Task: estimate the HSE06 result for N on O's site near the interface of amorphous SiO2 on amorphous InGaZnO4 (1.3 Å into the amorphous InGaZnO4 from interface 1, at a site bonded to 1 Ga + 2 In) (remark: one site in one model; shallow levels aren't counted; includes a wider rearrangement of the stack; a lower state of another sort isn't counted; a more oxidized form may be more stable).
Answer: stable charge with the Fermi level at the VBM of amorphous InGaZnO4 5 e and stable charge with the Fermi level at the CBM of amorphous InGaZnO4 -1 e